Within LAK on r2SCAN geometries, an O atom (bonded to 3 Ga and 1 Zn; 2.86 Å from the defect) at an O vacancy (charge 0; the missing O was bonded to 2 In and 1 Ga; nearest metals In at 1.7 Å, In at 1.8 Å, Ga at 2.2 Å, Ga at 2.9 Å and In at 3.4 Å) in reduced-density amorphous InGaZnO₄ (ρ = 5.24 g cm⁻³) (remark: such values missed their lab check; a learned potential made the glass) is found to have a ¹⁷O C_Q of -2.53 MHz.